Calculations on FeAl₂O₄ (space group Fd3̄m) (+2% uniaxial strain along [110], other dimensions held) with GGA-PBE yield a total magnetic moment per atom of 0.00 Bohr magnetons per atom.

Calculations on FeSi-type CoSi (+2% uniaxial strain along [001], other dimensions held) with GFN1-xTB (tight binding) yield a softest optical mode frequency at q = 0 (negative if unstable) of 155.3 cm^-1.

With HSE, we obtain for a 2D sheet of GeCrTe₃ (remark: doubtful: the step to a band edge, which was taken from another method's bands, may not hold here) a calculated Eg of 0.84 eV.

With MACE-MPA-0+D3(BJ) (machine-learned potential), we obtain for SrCaHf₂O₆ (space group P4mm) a softest optical mode frequency at q = 0 (negative if unstable) of -66.49 cm^-1.

Calculations on a 2D sheet of AgBiCl₄ with GGA-PBEsol yield a VBM depth below vacuum of 6.22 eV.

With GGA-PBE, we obtain for Ag₂CuSn (space group P3m1) a volume of 18.7 Å³ per atom.

With DFT-LDA, we obtain for La₂TiBiO₆ (space group P4/mmm) a volume of 14.2 Å³ per atom.

With DFT-LDA, we obtain for Ga2Sb2SeTe5 (space group Cm) an electronic density of states near the Fermi level (within about 0.2 eV) of 0.359 states/eV per atom.

With PBE+D3(BJ), we obtain for GaS (space group R3m) (+1.2% uniaxial strain along [0001]) a harmonic mean of the directional hole effective masses of 0.428 mₑ, a strain energy of 0.160 meV/atom and a uniaxial stress σ (positive in tension) of 0.405 GPa.

Calculations on BaCaHf₂O₆ (space group P4/mmm) (on the lattice of BaSrHf2O6) with HSE06@PBE yield a calculated Eg of 5.43 eV.

With GGA-PBE, we obtain for B2 ScRu (space group Pm3̄m) (-1.2% uniaxial strain along [001]) (remark: without LO-TO splitting) a highest Γ-point phonon frequency of 211 cm^-1.

Calculations on ZrTiSi2 (space group Pmmn) with GGA-PBE yield a volume of 16.7 Å³ per atom.